First-principles data

| crystal | space group | case | method | remark | result |
|---|---|---|---|---|---|
| tetragonal ordered Ge0.375Si0.625 | I-42m | neutral silicon vacancy (next to 3 Ge and 1 Si), 64-atom supercell, Ge-rich conditions | PBEsol | doubtful | energy of formation 2.91 eV |
| orthorhombic ordered Sc0.75In0.25N | Pmmn | - | SG4 | - | calculated largest eigenvalue gap in the neighborhood of the Fermi level 0.513 eV; calculated highest occupied to lowest unoccupied eigenvalue gap 0.513 eV |
| orthorhombic Hf2Ti2Al3 | Cmmm | zirconium on the hafnium site, 1 of 8 replaced | PBEsol | - | DOS within ~0.4 eV of EF 0.614 states/eV per atom |
| orthorhombic La2AgIr3Ge4 | C222 | neutral lanthanum self-interstitial, 30-atom cell, chemical potentials of the pure elements | HSE06 | doubtful: it includes the strain energy of another functional's geometry | energy of formation 3.86 eV |
| rhombohedral Ti2NbMo3N6 | R3 | - | WC | - | DOS within ~0.4 eV of EF 0.351 states/eV per atom |
| monoclinic Hf3Ti2S4Se6 | Cm | two-dimensional (2D) nanosheet, 1L nanosheet | mBEEF | doubtful: it includes the strain energy of another functional's geometry | ΔHf -1.40 eV/atom |
| monoclinic V11Ir | C2/m | neutral vanadium vacancy (site 2 of 5), 24-atom supercell, V-rich conditions | SOGGA | doubtful: it includes the strain energy of another functional's geometry | energy of formation 3.39 eV |
| hexagonal Zr3PtCu2Al3 | P-62m | - | MACE-MPA-0 (machine-learned potential) | - | lowest zone-center optical phonon frequency (negative if imaginary) 94.26 cm^-1 |